First-principles data

According to hybrid DFT (HSE06), H interstitial close to the Ge(001)/GeO$_2$ interface (depth 6.3 Å in Ge (interface 1), bonded to 2 Ge in charge state +1 and to 1 Ge in charge state -1) (remark: one site in one model; this method missed its lab check) has an isotropic Ge-73 hyperfine coupling of the atom with the most spin (charge state 0) of -109.6 MHz.